DFT results

amorphous SiO2 surface at a coverage of 4.1 F atoms per nm², C atom (in C4H12HfO4; bonded to 3 H and O; C-O 1.45 Å) of reacted Hf(OMe)4 (split into C3H9HfO3 (on O) and CH3O (on Si)), coverage 0.69 per nm² by r²SCAN ΔSCF on r²SCAN+rVV10 geometries (remark: not checked against measurements; one small patch, and a learned potential made the glass; the surface is metastable, as it has a lower form; other products may be lower) → C 1s core-level shift vs. C bonded to 3 H and O in gaseous hafnium tetramethoxide 0.24 eV, initial-state part of the C 1s shift (relative to C bonded to 3 H and O in gaseous Hf(OMe)4) 1.20 eV, final-state (screening) part of the C 1s shift (relative to C bonded to 3 H and O in gaseous Hf(OMe)4) -0.96 eV